DFT results

At the r²SCAN level, Mo2Ta2C3 (#129) shows a net magnetic moment of 0.0 μB/atom.
According to r²SCAN, TlCrTe2 (P-3m1) (remark: the magnetic order is undecided) has a net magnetic moment of 0.8 μB/atom.
According to r²SCAN, CuFe2Hf5 (#8) has a net magnetic moment of 0.0 μB/atom.
According to r²SCAN, Tl2MoSe4 (P31m) has a net magnetic moment of 0.0 μB/atom.
At the r²SCAN level, HoMnFeGaC (C2/m) (remark: 4f moments left out) shows a net magnetic moment of 0.0 μB/atom.
At the r²SCAN+rVV10 level, Rh2GeS5 (#2) shows a net magnetic moment of 0.0 μB/atom.
According to GGA-PBEsol, Ti2Co2NiCuIn2 (P-4m2) (remark: the magnetic order is undecided) has a net magnetic moment of 0.0 μB/atom.
At the r²SCAN+U level, AlMnLaO4 (#143) shows a net magnetic moment of 0.1 μB/atom.
At the HSE level, Al2GeO5 (Pmmn) shows a net magnetic moment of 0.0 μB/atom.
According to r²SCAN, MoNa4Se5 (#79) has a net magnetic moment of 0.0 μB/atom.
According to r²SCAN, Z-phase NbCrN has a net magnetic moment of 0.0 μB/atom.
At the r²SCAN level, GeRuSiO6 (P21/c) shows a net magnetic moment of 0.0 μB/atom.
At the GGA-PBEsol level, Mn2GeC (#194) shows a net magnetic moment of 0.0 μB/atom.
According to r²SCAN, Pt9Si (#51) has a net magnetic moment of 0.0 μB/atom.
At the r²SCAN+rVV10 level, Y2Rh3AuZn2 (P4/mmm) shows a net magnetic moment of 0.0 μB/atom.
According to r²SCAN+rVV10, Fe2Nb (#194) has a net magnetic moment of 1.5 μB/atom.
According to r²SCAN, Cr3Al2C (P4132) has a net magnetic moment of 0.4 μB/atom.
According to r²SCAN, BiCa2O4 (#55) has a net magnetic moment of 0.0 μB/atom.
At the r²SCAN level, Ni2CrV (#119) shows a net magnetic moment of 0.8 μB/atom.
According to r²SCAN, LaPO4 (#88) has a net magnetic moment of 0.0 μB/atom.
According to HSEsol, hexagonal-diamond Ge has a net magnetic moment of 0.0 μB/atom.
According to r²SCAN+rVV10, Cr9Te (#129) (remark: the magnetic order is undecided) has a net magnetic moment of 0.4 μB/atom.
According to r²SCAN+rVV10, BiGaO5C (#19) has a net magnetic moment of 0.0 μB/atom.
At the r²SCAN level, Re2La2O7 (#227) shows a net magnetic moment of 0.0 μB/atom.